Simulation summary

| crystal | space group | system | theory | remark | result |
|---|---|---|---|---|---|
| CoSi | P213 | randomly placed Si vacancies, 12.0 per 100 lattice sites, or 24% of the Si sites, begun with parallel moments | DFT-PBEsol | - | Fermi-level DOS per atom 0.79 states/(eV atom) |
| amorphous SiCN:H with a hydrogen content of 39 at.% (simulation cell Si36N22C28H54) | - | reaction Si-H + H2 → Si-H + H2 of one molecule with one Si-H bond, at one 1.48 Å bond picked as typical, with the attacked Si bonded to 1 H, 1 N and 2 C, and the leaving H to 1 Si, at the transition state | r2SCAN+rVV10 | the glass is a bond-switching model; other bonds change too | atoms-in-molecules (AIM) charge on the Si undergoing attack 2.85 e; Bader charge on the leaving H atom -0.30 e; Bader charge of the molecule's attacking hydrogen -0.52 e; Bader charge on the transferred H atom 0.05 e |
| reaction cyclo[CH(SiH3)CHCHCHCH]* → cyclo[CH(SiH2)CHCHCHCH]* + H* on Si-terminated C49-TiSi2(021) (axes a < c < b) | - | - | harmonic transition-state theory on rev-vdW-DF2 | this method missed its lab check on barriers | log10 of the forward rate constant in s⁻¹ at 200 °C 9.4; log10 of the forward rate constant in s⁻¹ at 300 °C 10.2; log10 of the forward rate constant in s⁻¹ at 400 °C 10.8; 300 °C reverse rate constant per site at unit coverages, log10(k/s⁻¹) 9.3; log10 of the reaction probability per gas-surface collision at 300 °C 0.0 |
| amorphous InGaZnO4 cooled from the melt at 3 K/ps | - | Ga atom (bonded to 4 O; 3.42 Å from the defect) at an O vacancy holding one H (charge +1; as H on metal; the missing O was bonded to 2 In, 1 Ga and 1 Zn; nearest metals In at 2.1 Å, Zn at 2.2 Å, Ga at 2.2 Å, In at 2.8 Å and Ga at 3.3 Å) | DFT-r2SCAN | such values missed their lab check; a learned potential made the glass; includes a lasting rearrangement of the glass | C_Q (e²qQ/h) of ⁷¹Ga 11.8 MHz; asymmetry parameter of the nuclear quadrupole interaction 0.83 |
| AlN(10-10), with one F on each top Al and one H on each top N, after replacing 6.5 N per nm² by 3 F each | - | reaction N(surface) + 3 HF(g) → 3 F(surface) + NH3(g), 0.93 nm² cell | HSE06//r2SCAN+rVV10 | not checked against measurements; a rebuilt layer, which a real surface needn't reach | mean reaction energy between zero coverage and this coverage -2.98 eV; average ΔE of reaction over the coverage range from 4.3 per nm² to the present coverage -3.85 eV |
| (2×2) phase of fcc-site O on Ir(111) at 1/4 ML coverage | - | surface Ir atom (bonded to 9 Ir, and to 2 C of the adsorbate; 1.0 Å below the adsorbate-free surface's top heavy atom) beside intact adsorbed C2H4, θ = 0.98 nm⁻² | PBEsol ΔSCF on r2SCAN+rVV10 geometries | - | Ir 4f7/2 BE (vs. EF, one-point calibration to experiment) 60.51 eV; Ir 4f7/2 BE shift from the substrate signal -0.30 eV |
| neon–nickel neutral-atom pair in isolation | - | lowest-energy state found, zero impact parameter, as a function of c.m. collision energy | scalar-relativistic ωB97M-V | not checked against measurements | minimum interatomic separation R_min in a collision at 1 eV 1.802 Å; minimum interatomic separation R_min in a collision at 3 eV 1.536 Å; minimum interatomic separation R_min in a collision at 10 eV 1.275 Å; minimum interatomic separation R_min in a collision at 30 eV 1.061 Å; minimum interatomic separation R_min in a collision at 100 eV 0.820 Å; minimum interatomic separation R_min in a collision at 300 eV 0.599 Å |
| MoI2(ads) on hex. MoSi2(10-11) (Si-term.) | - | - | optB88-vdW//rev-vdW-DF2 | the same calculation in rev-vdW-DF2 missed its lab check | formation energy with Mo(s), HI(g) and H2(g) as reference states -2.54 eV |
| gaseous GeF(OH) | - | name: fluoro(hydroxo)germanium | PBE0-D3(BJ)//ωB97X-D3(BJ) | not checked against measurements | ionisation energy (vertical) 11.02 eV; first adiabatic ionization energy 10.46 eV; vertical first electron affinity 0.26 eV; adiabatic electron affinity 0.46 eV; anion VDE 0.62 eV |
| O interstitial in a TaC(001)/monoclinic HfO2(001)/TaC(001) stack | - | 2.6 Å from the terminating plane of the electrode at interface 1, density per area 7.5×10¹³ cm⁻² | DFT-PBEsol | one site in one model; the defect moves or rebonds away from this site; includes a wider rearrangement of the stack; not checked against measurements | E_f at the electrode's EF (O2 molecule reference) -3.64 eV |
| cyclo[C(C)CCHCHCH] adsorbed on Rh(211) | - | - | rev-vdW-DF2 | this method missed its lab check | energy of formation from CH4(g) and H2(g) 5.98 eV |
| otherwise H-passivated Si(001)-2×1 surface | - | reaction Si2H6(g) → SiH3* + SiH3* (dissociative adsorption; SiH3 goes to the Sb atom and SiH3 to the Si atom) at the two atoms of one dimer (bare Si and bare Sb), slab model with a 2.36 nm² lateral cell | rev-vdW-DF2//r2SCAN+rVV10 | r2SCAN+rVV10 missed its lab check on barriers; other bonds change too; the surface rearranged as it relaxed | ΔE‡ (from the start of the path) 0.77 eV; transition-state energy relative to the separated reactants 0.49 eV; reverse barrier height Eb,rev 0.88 eV; Ea,overall (largest energy increase from any state to a later one) 0.77 eV |
| t-ZrO2 (101) slab in vacuum (P42/nmc, 5 cation layers) | - | indices for (a, b, c) = (3.6, 3.6, 5.2) Å, 3 H2O(ads) per 45 Å² on each side | r2SCAN+rVV10 | not checked against measurements | layer-resolved ECoN averaged over both slab faces, cation layer 1 from the surface 5.9; layer-resolved ECoN averaged over both slab faces, cation layer 2 from the surface 6.3; layer-resolved ECoN averaged over both slab faces, cation layer 3 from the surface 6.5 |
| N on O's site near the interface of amorphous SiO2 on amorphous InGaZnO4 (model 2) | - | 1.5 Å into the amorphous InGaZnO4 from interface 1 | TASK | one site in one model; a metastable level in HSE06; the glass itself may hold the carrier; the same calculation in HSE06 missed its lab check | (+2/+1) charge transition level above the a-InGaZnO4 VBM 0.15 eV |
| an intermediate of the gas-phase protolysis TiBr4 + N2H4 → Ti(NH2NH)Br3 + HBr | - | singlet, whose only reacting bonds are the old H-N and the new Ti-N | ωB97X-D3(BJ) | - | H–Br distance (bond formed in the reaction) 2.09 Å; hydrogen-bromine bond order from Mayer analysis for the bond that the reaction forms 0.29 |
| alpha-quartz SiO2 | P3221 | F on O's site next to a vacancy of Si, charge -3, C1 symmetry | PBEsol at r2SCAN's lattice | further local modes may be missing | F–Si bond length at the defect 1.576 Å |
| aqueous-phase reaction between H2O and Ge(OH)3(GeH3) forming GeH4 and Ge(OH)4 | - | non-ionized species at 1 mol·L⁻¹ in pure water, solvent not modeled explicitly | ωB97M-V/C-PCM//B3LYP-D4 | checked against only a few measurements | change in Gibbs energy on reaction at 25 °C -18.8 kJ mol⁻¹ |
| Al adatom on Ru(0001) | - | - | rev-vdW-DF2 | - | net atoms-in-molecules (AIM) charge of the adsorbate 1.02 e; work function change upon adsorption at one adsorbate per 1.02 nm² -0.40 eV; highest adsorbate normal-mode frequency (harmonic approximation) 295 cm-1 |
| Si(100)-(2×1), with one H on each dimer atom | - | reaction Si-H* + Ru(EtCp)(dmpd) → Si-Ru(EtCp)* + Hdmpd (ligand exchange on a hydrogen-ended surface; dmpd = 2,4-dimethylpentadienyl), 1.18 nm² cell | r2SCAN+rVV10 | not checked against measurements | ΔE_ads before reaction (negative if bound) -0.58 eV; energy change on going from the separated reactants to the separated products 0.93 eV; reaction energy from separated reactants to separated products, best site found 0.86 eV; pre-desorption reaction energy, from separated reactants to adsorbed products -0.61 eV; desorption energy of the volatile product 1.54 eV |
| the reaction AlBrCl* → AlCl* + Br* on Al-terminated Al3Ti(110) | - | - | RPBE//rev-vdW-DF2 | - | activation barrier relative to the adsorbed reactant 0.26 eV |
| H-terminated Ge(111) (one H per surface Ge atom) | - | etch step (*Ge)SiHF2 + HCl(g) → *GeH + SiHClF2(g) (HCl breaking the last Si-Ge back bond), simulation box with 1.25 nm² in-plane area | r2SCAN+rVV10 | its k-points omit Γ, so the gap may be too wide | slab LUMO energy vs. vacuum after reaction, with any gas-phase product removed -3.20 eV |
| H-transfer step from adsorbed COOH to the Pt(111) surface, COOH* → CO2* + H* | - | - | r2SCAN+rVV10//rev-vdW-DF2 | the same calculation in rev-vdW-DF2 missed its lab check | activation barrier relative to the adsorbed reactant 0.90 eV |
| gas-phase reaction GaH2(SiH3) → GaH + SiH4 | - | - | transition-state theory on CCSD(T)//PBE0-D3(BJ) | not checked against measurements | decadic logarithm of k∞ in s⁻¹ at a temperature of 200 °C -4.5; decadic logarithm of k∞ in s⁻¹ at a temperature of 300 °C -1.5; decadic logarithm of k∞ in s⁻¹ at a temperature of 400 °C 0.5 |
| CaSi | No. 63 | vacancies created by randomly removing Si atoms, concentration 12% on the silicon sublattice, 6.2 per 100 sites overall | DFT-PBEsol | - | typical spacing from one silicon atom to the closest other silicon atom 2.42 Å; typical shortest Si–Ca distance for each Si atom 3.02 Å; typical spacing from one calcium atom to the closest other calcium atom 3.54 Å |
| [BiCl2(H2O)6]⁺ cation in water | - | triangular dodecahedral, 2S+1 = 1 | ωB97M-V/SMD//B3LYP-D4 with 12 explicit outer waters | - | total IAO charge on the outer water molecules 0.39 e |
| elementary step Mo(NH2)Cl3* → MoCl3* + NH2* on the Mo/N termination of β-Mo2N(001) | - | - | harmonic transition-state theory on r2SCAN+rVV10//rev-vdW-DF2 | the same calculation in rev-vdW-DF2 missed its lab check on barriers | 300 °C reverse rate constant per site at unit coverages, log10(k/s⁻¹) 8.6 |
| single Cl_ad on clean W2N(001) (β-Mo2N type, tetragonal) | - | - | transition-state theory on rev-vdW-DF2 | the same calculation in r2SCAN+rVV10 missed its lab check on barriers; the surface is metastable, as it has a lower form | k_hop per path along the easiest direction (T = 25 °C) 1.7e+10 s⁻¹; k_hop per path along the easiest direction (T = 100 °C) 5.1e+10 s⁻¹; k_hop per path along the easiest direction (T = 250 °C) 1.8e+11 s⁻¹ |
| an O vacancy with added S near the interface of amorphous Al2O3 on amorphous InGaZnO4 | - | 1.2 Å into the amorphous Al2O3 from interface 1 | HISS | one site in one model; includes a wider rearrangement of the stack; not checked against measurements | binding energy of S relative to a free S atom (positive if bound), charge state +1 before and after binding 2.81 eV; binding energy of S relative to a free S atom (positive if bound), charge state 0 before and after binding 4.57 eV |
| Cu | No. 225 | V replacing Cu at the coherent twin interface with (111) twin plane | RPBE on r2SCAN geometries | not checked against measurements | segregation energy at the site closest to the fault plane (negative = bound) 0.025 eV; minimum segregation energy among sites near the fault, negative if attractive -0.001 eV |
| bare amorphous HfO2 | - | etch step *OH + *OH → *O + H2O(g) (H2O forming from OH and a neighbouring OH; once the site has reacted with 2 HBr), 1.19 nm² cell | transition-state theory on ωB97M-V//r2SCAN+rVV10 | not checked against measurements; one patch of a glass that a learned potential made; the initial surface may have a lower form; the products lie above the transition state | log10(k [s⁻¹]) of the activated step at 25 °C -10.1; log10(k [s⁻¹]) of the activated step at 250 °C -0.2; log10(k [s⁻¹]) of the activated step at 600 °C 5.1 |
| La-doped tetragonal (P42/nmc) ZrO2 with La on 12.5% of cation sites and compensating vacancies on 3.12% of O sites | - | epitaxially strained to the (001) plane of the polar phase at 0% biaxial strain, in its own lowest-energy orientation, single Zr28La4O62 SQS | r2SCAN+rVV10 | the tetragonal cell is distorted, and is tetragonal only on average | mean Bader net atomic charge on lanthanum 2.14 e; mean Bader net atomic charge on zirconium 2.69 e; mean Bader net atomic charge on oxygen -1.35 e |
| uncovered (111) face of CoSi2 with a terminal silicon–cobalt–silicon trilayer | - | O atom (bonded to H and C; donating an H bond to O) of intact adsorbed acetylacetone (enol), θ = 0.91 nm⁻² | RPBE ΔSCF on r2SCAN+rVV10 geometries | not checked against measurements | core-level O 1s binding-energy shift (relative to O bonded to H and C in gaseous Hacac, after adding the adsorbate-free surface's work function) -0.67 eV |